Calculated properties

Formula	Symmetry	System	Theory	Remark	net spin within the atom's Voronoi cell [electrons]
diamond cubic Si	Fd-3m	Ge on Si's site next to interstitial C, charge +1, spin 1/2, about Cs symmetry, nucleus: Si with 1 C at 1.85 Å, 2 Si at 2.34 Å and 1 Ge at 2.50 Å, 1.85 Å from the atom with the most spin	r²SCAN on HSE06 geometries	sensitive to the k-mesh	0.007
monoclinic hafnium oxide	P2₁/c	Nb-on-Hf substitution, charge -1, spin 1, about C1 symmetry, nucleus: Nb with 7 O at 2.11 to 2.28 Å, part of the defect and with the most spin	r²SCAN on HSE06 geometries	-	1.433